DFT results

Calculations on BaPdInSi2 (I4mm) with DFT (r2SCAN) yield a volume of 22.5 Å³/atom.